First-principles data

r2SCAN+U and HSE06 gives Ba2V3O8(OH) [P21/m] a high-frequency relative permittivity of 3.66, a refr. index of 1.91, a birefringence δ of 0.080, a below-bandgap Fresnel reflectance of 0.098, an electronic dipole polarizability of 23.0 Å³ per formula unit and a highest longitudinal-optic (LO) polar mode frequency of 3323 cm^-1. HSE gives YbClF [#129] a high-frequency relative permittivity of 3.22, a refr. index of 1.79, a birefringence δ of 0.045, a below-bandgap Fresnel reflectance of 0.081 and an electronic dipole polarizability of 5.23 Å³ per formula unit. HSE predicts that AgGaAl4S8 [#111] has a high-frequency relative permittivity of 4.71, a refr. index of 2.17, a birefringence δ of 0.021, a below-bandgap Fresnel reflectance of 0.136 and an electronic dipole polarizability of 40.1 Å³ per formula unit. r²SCAN gives Pb2UTeO8 [#14] a high-frequency relative permittivity of 4.89, an ε_ionic of 16.7, a refr. index of 2.21, a birefringence δ of 0.063, a below-bandgap Fresnel reflectance of 0.142 and an electronic dipole polarizability of 24.2 Å³ per formula unit.